DFT results

We ran MACE-MPA-0 (machine-learned potential) on Sr$_6$AlGaO$_2$ (strontium aluminum gallium oxide) (No. 225) (remark: doubtful: the cell and its end members may not have kept one structure) and found that its alloy formation enthalpy from the Pm$\bar{3}$m parent compounds Sr$_3$GaO and Sr$_3$AlO is -0.199 meV atom⁻¹.